r2SCAN run on CuAuGa (Ama2) finished: ρλ along the worst axis = 10.8 ×10⁻¹⁶ Ω m²
r2SCAN run on KSr(CO3)F (P-6m2) finished: K/G = 2.09, longitudinal acoustic velocity = 5.18 km s⁻¹, vt = 2.80 km s⁻¹, average sound speed v_avg = 3.12 km s⁻¹, Debye temperature (ΘD) = 369 K, κ_min = 0.94 W/mK
r2SCAN run on GaMo3S6 (Imm2) finished: electron effective mass along the a axis = 0.76 mₑ, electron effective mass along c = 0.81 mₑ, electron m* (∥ b) = 3.8 mₑ
r²SCAN+rVV10 run on MnTi2Te6 (P-3m1) finished: C11 = 78.0 GPa, C12 = 18.0 GPa, C13 = 19.4 GPa, C33 = 28.8 GPa, C44 = 10.7 GPa, C14 = -5.2 GPa
r2SCAN run on La6CoSn2 (Fm-3m) finished: reflectance trough wavelength = 530 nm, R_min at the reflectivity dip = 43 %
r2SCAN run on Zr2VPtN (P4/mmm) finished: DOS at the Fermi level = 0.16 per eV per atom
r2SCAN run on MgZr2Zn (Cm) finished: bandwidth of hyperbolic dispersion = 0.00 eV, avg. Im ε_inter for λ from 800 to 2500 nm = 40
r2SCAN run on YCuBC (P4/nmm) finished: DOS at the Fermi level = 0.23 per eV per atom
r2SCAN run on Ag2SiSe3 (P21/c) finished: r2SCAN band gap without spin-orbit coupling = 1.14 eV
r2SCAN run on YZn4 (I4/mmm) finished: interband part of Im ε(ω) at a photon energy of 0.5 eV = 48, interband part of Im ε(ω) at a photon energy of 0.75 eV = 46, interband part of Im ε(ω) at a photon energy of 1 eV = 29, interband part of Im ε(ω) at a photon energy of 1.25 eV = 19, interband part of Im ε(ω) at a photon energy of 1.5 eV = 11, interband part of Im ε(ω) at a photon energy of 2 eV = 6.9
HSE06 run on ZrF4 (I41/amd) finished: calculated minimum direct band gap = 8.06 eV, calculated band gap in the presence of spin-orbit coupling = 8.06 eV
r2SCAN run on MnNi6Rh (P4/mmm) finished: manganese 3d occupation number per atom = 5.7, mean energy of the filled manganese 3d states measured from the Fermi level = -2.71 eV, nickel 3d occupation number per atom = 8.8, mean energy of the filled nickel 3d states measured from the Fermi level = -2.36 eV, rhodium 4d occupation number per atom = 8.4, mean energy of the filled rhodium 4d states measured from the Fermi level = -3.37 eV
r²SCAN shifted to the HSE06 gap run on MgMnSc4S8 (R3m) finished: index of refraction at 589 nm for light polarized perpendicular to the c-axis = 2.58, refractive index nc at 589 nm = 2.51
r²SCAN shifted to the HSE06 gap run on Ba2CdB6O12 (R-3) finished: refractive index extrapolated to infinite wavelength = 1.68, ε_inf = 2.81, refractive index n (λ = 589 nm) = 1.69, long-wavelength Δn = 0.084, birefringence Δn at 589 nm = 0.088, Abbe value = 67
r²SCAN+rVV10 run on K2CuTaS4 (Fddd) finished: barycentre of the filled part of the S 3p band referenced to the valence band edge Ev = -2.47 eV
r2SCAN run on Fe2Ge (Pnma) finished: d ln M/d ln V = 0.98, inverse volume compressibility = 111 GPa
r2SCAN run on Ta2NbW (Fm-3m) finished: G = 63.1 GPa, Young modulus = 173 GPa, Poisson's ratio ν = 0.37, calculated density = 15.3 g/cc, inverse volume compressibility = 222 GPa, universal anisotropy factor AU = 0.13
HSE06 run on RbThReN4 (P21/m) finished: calculated minimum direct band gap = 3.51 eV, calculated band gap in the presence of spin-orbit coupling = 3.40 eV, calculated direct gap Eg,dir with spin-orbit coupling included = 3.51 eV
r2SCAN run on La2Pt4CuP3 (P-4m2) finished: unscreened plasma energy of the conduction electrons = 3.56 eV, lowest principal unscreened plasma frequency = 2.03 eV, energy of the lowest-lying plasmon = 13.96 eV, αs (opaque sample) = 51 %, VLT (10 nm film) = 29 %, bandwidth of hyperbolic dispersion = 0.00 eV
r2SCAN run on Mg4Au2Sn (R-3m) finished: Au-5d N(EF) per eV per Au atom = 0.039, Sn-5s N(EF) per eV per Sn atom = 0.062, Sn-5p N(EF) per eV per Sn atom = 0.48
r²SCAN+U shifted to the HSE06 gap run on Sr2CoHfO6 (Fm-3m) finished: refractive index extrapolated to infinite wavelength = 2.35, ε_inf = 5.53, refractive index n (λ = 589 nm) = 2.55, direct absorption edge (α = 1 μm⁻¹) = 2.76 eV, calculated absorption threshold measured from the band-gap energy = 0.42 eV, direct absorption edge (α = 10 μm⁻¹) = 3.08 eV
r²SCAN+rVV10 run on RbGdMgSe3 (Cmcm) finished: calculated bandgap = 2.70 eV
r2SCAN run on Mg2TiTaN4 (P2/m) finished: bulk modulus K = 224 GPa
r2SCAN run on RaGdCuS3 (Cmcm), 155Gd Mössbauer parameters finished: δ(Gd) relative to the SmPd3 source = 0.54 mm/s, Gd quadrupole coupling constant = 1.91 mm/s, electric field gradient Vzz at Gd = 4.34 ×10²¹ V/m², gadolinium electric field gradient (EFG) asymmetry parameter = 0.29